First-principles data

4H-silicon carbide in P6_3mc, vanadium substitutional on silicon, 4H polytype, charge 0, spin 1/2, on the quasi-cubic site of Si, about Cs symmetry, nucleus: Si with 4 C at 1.88 to 1.90 Å, 3.13 Å from the atom with the most spin; r2SCAN on HSE06 geometries (remark: the isotropic part lacks core polarization); isotropic hyperfine constant a(²⁹Si): -0.81 MHz; anisotropic part b of the silicon-29 hyperfine interaction (where A∥ = a + 2b): -0.39 MHz
diamond cubic Si in Fd-3m, Au on Si's site next to Sn on Si's site, charge +1, spin 1, about C3v symmetry, nucleus: Si with 3 Si at 2.34 to 2.37 Å and 1 Sn at 2.54 Å, 4.24 Å from the atom with the most spin, mean of 3 alike; DD-PBE0 on HSE06 geometries (remark: the ground state is unsure; the isotropic part lacks core polarization); isotropic hyperfine constant a(²⁹Si): -2.06 MHz; anisotropic part b of the silicon-29 hyperfine interaction (where A∥ = a + 2b): -1.65 MHz
zinc-blende SiGe in F-43m, interstitial Mn, an ordered alloy, charge +1, spin 2, about C3v symmetry, nucleus: Si with 4 Ge at 2.39 to 2.46 Å and 1 Mn at 2.52 Å, 2.52 Å from the atom with the most spin, mean of 3 alike; DFT-HSE06 (remark: the isotropic part lacks core polarization); isotropic hyperfine constant a(²⁹Si): 5.57 MHz; anisotropic part b of the silicon-29 hyperfine interaction (where A∥ = a + 2b): 0.90 MHz
beta-silicon nitride in P6_3/m, titanium–phosphorus complex (TiSi–PSi), charge 0, spin 1/2, about C1 symmetry, nucleus: Si with 4 N at 1.68 to 1.74 Å, 3.13 Å from the atom with the most spin; DFT-HSE06 (remark: the isotropic part lacks core polarization); isotropic hyperfine constant a(²⁹Si): -16.8 MHz; anisotropic part b of the silicon-29 hyperfine interaction (where A∥ = a + 2b): -1.23 MHz